Task: estimate the rev-vdW-DF2//r2SCAN+rVV10 result for the reaction N-[C4H8O]* + Hf(NEtMe)4 → N-Hf(NEtMe)3* + [C4H8O]NEtMe* (Hf(NEtMe)4 = tetrakis(ethylmethylamido)hafnium) at a full inhibitor layer of butanal (bound by butanal → C4H8O*; 0.9 per nm²) on amorphous Si$_3$N$_4$ with surface densities of 4.3 NH$_2$ and 4.3 NH per nm² (1.16 nm² of surface per supercell) (remark: not checked against measurements; an unconfirmed saddle; its edge-sharing tetrahedra may be unusually reactive; one patch of a glass that a learned potential made; the slab has a lower form).
Answer: energy of the transition state with respect to the separated reactants 1.45 eV

Task: estimate the rev-vdW-DF2//r2SCAN+rVV10 result for the reaction MoO2(acac)2 → C10H13MoO6* + H* (by C-H scission; MoO2(acac)2 = bis(acetylacetonato)dioxomolybdenum) at a full inhibitor layer of aniline (bound by aniline → C6H6N* + ½ H2; 2.0 per nm²) on W(110) (clean surface) (1.48 nm² of surface per supercell) (remark: not checked against measurements).
Answer: energy of the transition state with respect to the separated reactants -2.09 eV, activation barrier from the adsorbed state 1.88 eV, E$_{TS}$(inhibited) − E$_{TS}$(uninhibited), each at its best site 3.33 eV and energy change of reaction from isolated reactants to adsorbed products -3.35 eV